First-principles data

chalcopyrite CuGaSe2 in I-42d, +1.5% biaxial strain in the (001) plane; GGA-PBE; lowest ω_opt(Γ) (< 0 if imaginary) 61.98 cm^-1
inverse perovskite lithium barium fluoride, +1.5% shear strain between [110] and [001]; optB88-vdW; lowest ω_opt(Γ) (< 0 if imaginary) 137.7 cm^-1